conversion of adsorbed CCH2CH2CH(O)CHC and adsorbed oxygen into adsorbed CCH2CHCH(O)CHC and adsorbed OH on Ru(0001) | r2SCAN+rVV10//rev-vdW-DF2 (remark: not checked against measurements) | reaction energy at infinite separation of the adsorbed species: 1.25 eV
conversion of adsorbed CH3C(CH2)N and adsorbed oxygen into adsorbed CH3C(CH)N and adsorbed OH on Mo(321) | RPBE//rev-vdW-DF2 (remark: not checked against measurements) | reaction energy at infinite separation of the adsorbed species: -0.02 eV